Simulation summary

At the r²SCAN ΔSCF on r²SCAN+rVV10 geometries level, an F atom (in F4S, which has no bond to the surface; bonded to S; F-S 1.55 Å; one of 2 alike) of reacted SF6 (split into F4S (with no bond to the surface) and 2 × F (on Si)) on Si(100)-(2×1), with one F on each dimer atom (coverage 0.85 per nm²) (remark: its lab check passed, but had no case like this; other products may be lower; less sure, as electrons probably drifted into a level that the hole pulls down) shows a F 1s core-level binding energy (CLBE, from the surface's pre-adsorption vacuum level, aligned to one measured peak) of 694.31 eV.